Task: estimate the r2SCAN result for the Zr_Al defect in Al3Zr (zirconium trialuminide) [Pm-3m].
Answer: relaxation volume V_rel calculated with a supercell of 216 lattice sites 11.7 Å^3, shortest defect–Al distance 2.88 Å and net atomic charge of the Zr defect atom from Bader analysis 0.63 e

Q: What does HSE06 give for C_N-v_N in wurtzite aluminum nitride (most stable configuration of each charge state) (remark: not checked against measurements)?
A: The relaxation volume in charge state +2 with the Fermi level at the valence band maximum is 11.6 Å^3, the relaxation volume of the defect with charge +2, electron chemical potential at the CBM is 25.6 Å^3, the formation energy shift per percent of tensile biaxial (001) strain, q = +2, at EF = EV is -105 meV/%, the minimum ∂E_form/∂ε over orientations, uniaxial tension along [100] with lateral relaxation, charge state +2, Fermi level at Ev is -42 meV/% and the maximum strain derivative of the defect formation energy over orientations, uniaxial tension along [100], charge state +2, Fermi level at the VBM is -28 meV/%.

Q: What does DD-r2SCAN give for B on Mg's site next to F on O's site in MgO [Fm-3m] (in its lowest form at each charge) (remark: not checked against measurements)?
A: The Ω_rel at q = 0 is 9.5 Å^3, the biaxial strain coefficient of the defect formation energy ((001) plane, tensile positive), lowest value over all orientations, charge state 0 is -205 meV/%, the maximum dE_f/dε over defect orientations for biaxial tensile strain in the (001) plane, charge state 0 is -41 meV/%, the strain sensitivity of the defect formation energy under [110] uniaxial tensile stress, signed minimum over orientations (q = 0) is -136 meV/% and the rate of change of the formation energy with uniaxial-stress tensile strain along [110], q = 0, highest value over orientations is 78 meV/%.

Task: estimate the r2SCAN result for the Os_Zr defect in m-zirconia (most stable configuration of each charge state) (remark: not checked against measurements).
Answer: relaxation volume in charge state +1 with the Fermi level at the valence band maximum -1.6 Å^3 and relaxation volume of the defect with charge +1, electron chemical potential at the CBM -1.5 Å^3